Calculations on the reaction HI* → H* + I* on Al/Ir-terminated IrAl(110) with RPBE//rev-vdW-DF2 (remark: not checked against measurements) yield an energy of reaction with all species adsorbed separately of -1.71 eV.

Calculations on the elementary step *HF → *F + *H on the Si-terminated (110) surface of Mo<sub>3</sub>Si with rev-vdW-DF2 (remark: not checked against measurements) yield an energy of reaction with all species adsorbed separately of -1.04 eV.

With rev-vdW-DF2, we obtain for the reaction Ta(N(CH3)2)3(NH3)* → Ta(N(CH3)2)3* + NH3* on N-terminated ε-TaN(10-11) (remark: this method puts whole depositions too far uphill) an energy of reaction with all species adsorbed separately of -1.02 eV.

Calculations on the etch step *OH + *OH → *O + H2O(g) (H2O forming from OH and a neighbouring OH; once the site has reacted with 2 HF) on bare amorphous HfO<sub>2</sub> surface (1.19 nm² supercell) with RPBE//r2SCAN+rVV10 (remark: not checked against measurements; one patch of a glass that a learned potential made; the initial surface may have a lower form) yield a reaction energy to the separated products of 1.38 eV and a ΔE<sub>rxn</sub> (to adsorbed products) of 0.85 eV.

With rev-vdW-DF2, we obtain for SiBrCl<sub>2</sub>* → SiBrCl* + Cl* on the Si/Ti-terminated C54-TiSi<sub>2</sub>(131) surface (lattice parameters a < b < c) (remark: not checked against measurements) an energy of reaction with all species adsorbed separately of -1.16 eV.

With rev-vdW-DF2//r2SCAN+rVV10, we obtain for the reaction O-H* + Mo(NtBu)2(NMe2)2 → O-Mo(NtBu)2(NMe2)* + HNMe2 (Mo(NtBu)2(NMe2)2 = bis(tert-butylimido)bis(dimethylamido)molybdenum) on Cu<sub>2</sub>O(100) with 5.6 bridging OH/nm² (model of native copper oxide) (surface cell area 1.43 nm²) (remark: not checked against measurements) a ΔE, separated reactants → adsorbed products of -1.60 eV, an overall energy change of reaction from isolated reactants to isolated products of -1.22 eV and a byproduct desorption energy, E<sub>des</sub> of 0.38 eV.

Calculations on BH<sub>2</sub>F* → BH<sub>2</sub>* + F* on Rh(211) with RPBE//rev-vdW-DF2 (remark: not checked against measurements) yield an energy of reaction with all species adsorbed separately of 0.63 eV.

With rev-vdW-DF2, we obtain for loss of one H atom from adsorbed (CH<sub>3</sub>)<sub>3</sub>CNH to the surface, forming (CH<sub>3</sub>)<sub>3</sub>CN* and H*, on Si-terminated MoSi<sub>2</sub>(112) in the tetragonal phase (remark: not checked against measurements) an energy of reaction with all species adsorbed separately of -0.22 eV.

Calculations on the reaction C2H5* → CH3CH* + H* on Si-terminated MnP-type RhSi(011) (axes b < a < c) with optB88-vdW//rev-vdW-DF2 (remark: not checked against measurements) yield an energy of reaction with all species adsorbed separately of 0.73 eV.

Calculations on the reaction AlMe3 → AlMe2* + Me* (AlMe3 = trimethylaluminium) at a full inhibitor layer of (dimethylamino)trimethylsilane (bound by SiMe3(NMe2) + H* → SiC3H9* + C2H7N; 2.7 per nm²) on a-Al<sub>2</sub>O<sub>3</sub> (7.2 OH/nm²) (surface cell area 1.11 nm²) with ωB97M-V//r2SCAN+rVV10 (remark: not checked against measurements; one patch of a glass that a learned potential made; the slab has a lower form) yield a ΔE, separated reactants → adsorbed products of -0.05 eV.

With r2SCAN+rVV10//rev-vdW-DF2, we obtain for the reaction NiCl* + H* → Ni* + HCl* on Ni-terminated δ-Ni2Si(100) (axes b < a < c) (remark: this method puts whole depositions too far uphill) an energy of reaction with all species adsorbed separately of 1.38 eV.

With HSE06-D3(BJ)//r2SCAN+rVV10, we obtain for the reaction Ru(tmm)(CO)3 → Ru(tmm)(CO)2* + CO (Ru(tmm)(CO)3 = tricarbonyl(trimethylenemethane)ruthenium) at a full inhibitor layer of trimethoxy(propyl)silane (bound by Si(nPr)(OMe)3 + H* → SiC5H13O2* + CH4O; 2.8 per nm²), less one molecule per cell, on a-SiO<sub>2</sub> (4.1 OH/nm²) (surface cell area 1.45 nm²) (remark: not checked against measurements; one patch of a glass that a learned potential made; the separated products may be too high; the slab has a lower form) an overall energy change of reaction from isolated reactants to isolated products of 0.73 eV.

With rev-vdW-DF2, we obtain for H atom transfer from adsorbed CH<sub>3</sub>CH(CH<sub>3</sub>)NCHC to the Si-terminated CoSi<sub>2</sub>(111) surface, leaving CH<sub>3</sub>C(CH<sub>3</sub>)NCHC* (remark: not checked against measurements) an energy of reaction with all species adsorbed separately of 0.41 eV.

Calculations on the reaction NiCp(NO)* → Ni(cyclo[CCHCHCHCH])(NO)* + H* on Ni/Si-terminated NiSi(111) with RPBE//rev-vdW-DF2 (remark: this method puts whole depositions too far uphill) yield an energy of reaction with all species adsorbed separately of 0.14 eV.

Calculations on the reaction Cl* + BuSH → SBu* + HCl (BuSH = butanethiol) on Cu(100), with half a layer of Cl in fourfold hollows (c(2×2)) (surface cell area 1.01 nm²) with optB88-vdW//r2SCAN+rVV10 (remark: not checked against measurements) yield a ΔE, separated reactants → adsorbed products of -0.26 eV, an overall energy change of reaction from isolated reactants to isolated products of 0.07 eV, a ΔE<sub>rxn</sub> (separated reactants → separated products, surface annealed) of -0.03 eV and a byproduct desorption energy, E<sub>des</sub> of 0.33 eV.

Calculations on the reaction H* + H* → H2(g) (recombinative desorption) at neighbouring atoms of two dimers in one row (Si-H and Si-H) on hydrogen-covered silicon (001)-2×1 surface with a single subsurface phosphorus atom immediately under the reacting site (2.36 nm² supercell) with RPBE//r2SCAN+rVV10 (remark: not checked against measurements) yield a reaction energy to the separated products of 0.93 eV, a reaction energy with products still adsorbed of 0.96 eV and an E<sub>des</sub> (product) of -0.03 eV.

With RPBE//rev-vdW-DF2, we obtain for the dissociation of adsorbed CH<sub>2</sub>NH<sub>2</sub> into adsorbed CH<sub>2</sub>NH and H on the N/Ti-terminated TiN(100) surface (remark: not checked against measurements) an energy of reaction with all species adsorbed separately of 0.64 eV.

Calculations on the reaction [C2H5O]* + Ru(tmm)(CO)3 → [C2H5O]Ru(tmm)(CO)2* + CO (Ru(tmm)(CO)3 = tricarbonyl(trimethylenemethane)ruthenium) at a full inhibitor layer of ethanol (bound by EtOH + OH* → C2H5O* + H2O; 4.1 per nm²) on a-TiO<sub>2</sub> (4.1 OH/nm²) (surface cell area 1.46 nm²) with ωB97M-V//r2SCAN+rVV10 (remark: not checked against measurements; one patch of a glass that a learned potential made) yield a ΔE, separated reactants → adsorbed products of 0.39 eV.

Calculations on loss of one Cl atom from adsorbed SiBr<sub>3</sub>Cl to the surface, forming SiBr<sub>3</sub>* and Cl*, on Si-terminated WSi<sub>2</sub>(112) in the tetragonal phase with rev-vdW-DF2 (remark: not checked against measurements) yield an energy of reaction with all species adsorbed separately of -1.60 eV.

With rev-vdW-DF2, we obtain for the formation of cyclo[CH(SiI)CHCHCHCH]* and I* from cyclo[CH(SiI<sub>2</sub>)CHCHCHCH]* on the Si termination of IrSi(011) (lattice constants b < a < c) (remark: not checked against measurements) an energy of reaction with all species adsorbed separately of -0.10 eV.

With rev-vdW-DF2, we obtain for the decomposition step of surface-bound cyclic CCH(O)CHCHCH to cyclic CCCH(O)CHCH plus adsorbed H on Ru(10-15) (remark: not checked against measurements) an energy of reaction with all species adsorbed separately of -0.15 eV.

With r2SCAN+rVV10//rev-vdW-DF2, we obtain for acac(ads) + N<sub>2</sub>H<sub>4</sub>(ads) → Hacac(ads) + NH<sub>2</sub>NH(ads) on Ir(211) (Hacac: acetylacetone (enol), acac: acetylacetonate) (remark: not checked against measurements) an energy of reaction with all species adsorbed separately of 0.03 eV.

With RPBE//rev-vdW-DF2, we obtain for the reaction Mo(CH2CHCHCH2)* → Mo(CH2CHCCH2)* + H* on Mo(110) (remark: this method puts whole depositions too far uphill; a bond is so stretched that an adsorbate may be little more than its pieces) an energy of reaction with all species adsorbed separately of -0.09 eV.

Calculations on the reaction NH2* + butanal → N=C4H8* + H2O on amorphous Si3N4 with 4.3 NH2 and 4.3 NH per nm² (1.16 nm² cell) with rev-vdW-DF2//r2SCAN+rVV10 (remark: not checked against measurements; its edge-sharing tetrahedra may be unusually reactive; one patch of a glass that a learned potential made; the slab has a lower form) yield a ΔE, separated reactants → adsorbed products of -0.47 eV, an overall energy change of reaction from isolated reactants to isolated products of 0.08 eV and a byproduct desorption energy, E<sub>des</sub> of 0.55 eV.

Calculations on the elementary step Ta(CH₃)₃Cl₂* + AlCl₃* → Ta(CH₃)₃Cl* + AlCl₄* on Al-terminated Al₃Ta(110) with r2SCAN+rVV10//rev-vdW-DF2 (remark: this method puts whole depositions too far uphill; an adsorbed state has a lower form, perhaps behind a barrier) yield an energy of reaction with all species adsorbed separately of -1.67 eV.

Calculations on the reaction Ru(dmpd)2 → C14H21Ru* + H* (by C-H scission; Ru(dmpd)2 = bis(2,4-dimethylpentadienyl)ruthenium) on bare W(110) (1.13 nm² cell) with optB88-vdW//r2SCAN+rVV10 (remark: not checked against measurements) yield a ΔE<sub>r</sub> for forming the adsorbed products from the non-interacting reactants, with the surface annealed of -4.66 eV.

Calculations on the reaction O-H* + HfCp2Me2 → O-Hf(C5H5)2Me* + CH4 (HfCp2Me2 = bis(cyclopentadienyl)dimethylhafnium) on amorphous MoO3 with 4.1 OH per nm² (a model of molybdenum's native oxide) (1.46 nm² cell) with rev-vdW-DF2//r2SCAN+rVV10 (remark: not checked against measurements; one patch of a glass that a learned potential made) yield an overall energy change of reaction from isolated reactants to isolated products of -2.63 eV.

Calculations on the loss of chlorine from SiClOC(CH<sub>3</sub>)(CHC(CH<sub>3</sub>)(O))* to form SiOC(CH<sub>3</sub>)(CHC(CH<sub>3</sub>)(O))* and Cl* on the RuSi(110) facet (CsCl-type, Ru/Si-terminated) with rev-vdW-DF2 (remark: not checked against measurements) yield an energy of reaction with all species adsorbed separately of 0.87 eV.

With RPBE//rev-vdW-DF2, we obtain for cleavage of SiH<sub>3</sub>SiH<sub>2</sub>* into SiH<sub>3</sub>* and SiH<sub>2</sub>* on PtSi(011) terminated by Si (axis convention b < a < c) (remark: not checked against measurements) an energy of reaction with all species adsorbed separately of -0.27 eV.

Calculations on the dissociation of adsorbed CH<sub>3</sub>NCH<sub>2</sub> into adsorbed CH<sub>3</sub>NCH and H on the Al/Sc-terminated Al<sub>3</sub>Sc(111) surface with RPBE//rev-vdW-DF2 (remark: not checked against measurements) yield an energy of reaction with all species adsorbed separately of 0.13 eV.

With r2SCAN+rVV10//rev-vdW-DF2, we obtain for the reaction NiCp2* → Ni(cyclo[CCHCHCHCH])(Cp)* + H* on Ni(111) (remark: this method puts whole depositions too far uphill) an energy of reaction with all species adsorbed separately of -1.97 eV.

Calculations on the etch step *Pt + *F → PtF(g) (the Pt is an adatom, and takes F from the terrace) on Pt(111) with 0.9 F per nm² on its terrace (1.07 nm² cell) with RPBE//r2SCAN+rVV10 (remark: not checked against measurements; another form of the site takes a further ligand with no barrier; its electronic state is in doubt) yield a ΔE<sub>rxn</sub> (to adsorbed products) of -1.09 eV.